{"compound": "reaction Co(iPr-amd)2* + H* → Co(iPr-amd)* + HiPr-amd* on Co/Si-terminated CoSi(100) precovered with 10.2 H per nm²", "system": "1.56 nm² cell, HiPr-amd: N,N'-diisopropylacetamidine, iPr-amd: N,N'-diisopropylacetamidinate", "method": "rev-vdW-DF2", "remark": "the barrier may be far too high, as the path may not begin at the reactant's lowest pose; close to its periodic image, so may depend on the cell's size", "TS Co···N distance (bond cleavage) [Å]": 3.10, "nitrogen-hydrogen distance in the activated complex (bond being formed) [Å]": 1.41, "abs(ν_imag) at the TS, rigid slab [cm^-1]": 995, "q_Bader(ads) at the TS [e]": -0.73, "ZPE difference between transition state and initial state [eV]": -0.09}